Simulation summary

According to DFT (r2SCAN), NbNi2Pd in P21/m has a modulus of rigidity (G) of 90 GPa and a Young modulus of 239 GPa.
At the py-sc-fermi, on r2SCAN's energies with HSE06's band edges level, HgZnBe2Te4 in I-4 (put: acceptor, on: cation, density: saturated, kelvin: 300, level: hse06-edges) shows a log₁₀ of the hole density p (cm⁻³) at 300 K of 17.3, a log10 of the dissolved acceptor concentration in cm⁻³ of 19.7 and an E_F − E_V at 300 K of 0.13 eV.
At the DFT (r2SCAN) level, a LaCo2Al3(120) slab in Cmcm shows a work function Φ of 3.66 eV.
According to hybrid DFT (HSE06), Ag3Cr4S8 in R3m has a theoretical energy gap of 0.00 eV.
At the DFT (r2SCAN) level, CsSc4FeOsTe2 in Pmm2 shows a compression modulus of 39 GPa.
At the DFT (r2SCAN) level, BaSiO3 in P63/mmc shows a compression modulus of 108 GPa.
At the hybrid DFT (HSE06) level, Cs6ZnAs2Te in R-3m shows a theoretical minimum direct band gap of 1.93 eV and a theoretical E_g^SOC of 1.57 eV.
At the hybrid DFT (HSE06) level, LiCuAl2S4 in Pc shows a theoretical energy gap of 3.97 eV.
At the DFT (r2SCAN) level, RbAlSi in P4/nmm shows a ΔH_f of -0.12 eV per atom.
According to an estimate of Ce³⁺'s light (r2SCAN+U ΔSCF and a learned potential's force constants), monoclinic Ca3SiO5 in Cm (remark: in a strongly distorted host) has an estimated Ce³⁺ Stokes shift of 0.41 eV and an estimated spectral width of each of the two luminescence bands of trivalent cerium at 300 K of 263 meV.
According to DFT (r2SCAN), Sc2HfGeSe6 in R-3 has a modulus of rigidity (G) of 30 GPa and a Young modulus of 72 GPa.
At the DFT (r2SCAN) level, Ti3VReNiO in I41md (remark: the magnetic order is undecided) shows a total magnetic moment per atom of 0.13 μB/atom.
At the DFT (r2SCAN) level, SiC in P-3m1 shows a ΔH_f of -0.20 eV per atom. When SiC (phase not stated) is measured, the formation enthalpy is -65.3 kJ/mol, or -0.338 eV/atom (298 K).
According to DFT (r2SCAN), KNaTa2O6 in R3m has a total magnetic moment per atom of 0.00 μB/atom.
According to DFT (r2SCAN), the (211) surface of V in Im-3m has a surface energy per unit area of 2.95 J m-2. As measured, V (bcc, Im-3m) has a mean surface energy of 2.5 J/m².
At the DFT (r2SCAN) level, the (10-12) surface of Y5Sn3 in P63/mcm shows a work function Φ of 3.64 eV.